Calculated properties

Mg4Rh3Ni in R-3m, neutral Mg vacancy (next to 3 Ni and 5 Rh), 32-atom cell
functional: DFT (PBEsol)
density of electronic states g(E) within roughly 0.4 eV on either side of the Fermi level: 0.807 states/eV per atom